Calculated properties

[HSE06 hybrid DFT] monoclinic HfO₂ (P2₁/c, No. 14), fluorine–hydrogen defect pair (F_O–Hᵢ), O site, CN = 3 (Hf), d_avg = 2.08 Å, M = 0 μB (q = +2), 1 μB (q = +1) (remark: one charge is never the lowest (negative U); the pair isn't bound at some charges; the host also self-traps holes; such energies were too low in their lab check): vertical emission energy if radiative (hole capture at charge +1) = 4.30 eV